Q: What does r²SCAN give for cubic BeTe in F$\bar{4}$3m (-0.75% uniaxial strain along [110])?
A: The E$_{strain}$ is 0.441 meV per atom and the uniaxial stress (+ tensile, − compressive) is -0.820 GPa.

Q: What does DFT-LDA give for monoclinic NaAlSe$_2$ in C2/c (+1.6% biaxial strain in the (001) plane) (remark: doubtful: it relaxed to a cell whose proportions differ from the given one's by over 8%)?
A: The E$_{strain}$ is 1.407 meV per atom and the mean biaxial stress (tension positive) is 0.602 GPa.